Simulation summary

* InCu3Se4 [No. 121]: HSE06 (remark: doubtful: it includes the strain energy of another functional's geometry) E_form -0.33 eV per atom
* InSc2Cd [No. 12]: PBEsol volume per atom 21.4 Å3/atom
* Au4Ag7Sb [C2/m], (100) surface, 13.0 Å film: HSE06 computed band gap 0.00 eV
* elpasolite Rb2NaAlF6 [Fm-3m], V substituting for Al, 1 in 4: DD-PBE0 computed energy gap between occupied and unoccupied states 8.066 eV, net spin magnetization integrated over the cell 2 Bohr magnetons, largest local magnetic moment (spin contribution) 1.881 Bohr magnetons